Simulation summary

crystal & system & functional & remark & activation energy relative to the separately adsorbed reactants [eV] \\
\hline
Si$_{3}$H$_{8}$* + F* → SiH$_{3}$SiH$_{2}$SiH$_{2}$* + HF* on Mo$_{3}$Si(110) (Si termination, precovered with 14.8 F per nm²) & 1.35 nm² cell & RPBE//rev-vdW-DF2 & the surface itself rearranges; the layer rearranges into a lower form than its reference; it may split as it lands; the layer has a lower arrangement that the search missed; the barrier may be too high, as the path starts above the reactants' lowest state; the layer rearranges into a higher form than its reference, and a lower one may exist; may include a further rebuilding of the surface & 3.69 \\